Task: estimate the SG4 result for a (0001)-oriented surface of rhombohedral Ni₃Ge₂ [R3̄m] (film thickness 12.2 Å).
Answer: work function 4.62 eV

Task: estimate the TM result for orthorhombic Ga₉Cu₂Ca₃ [Immm].
Answer: density of states within about 0.4 eV of the Fermi level 0.269 states/eV per atom

Task: estimate the vdW-DF-C09 result for a sheet of Mg2MnI6.
Answer: calculated widest gap near the Fermi level 1.743 eV and calculated gap between filled and empty levels 1.743 eV

Task: estimate the r²SCAN result for a (112̄0)-oriented surface of trigonal PbCoO₆At [P312] (film thickness 7.8 Å).
Answer: ionization potential 6.24 eV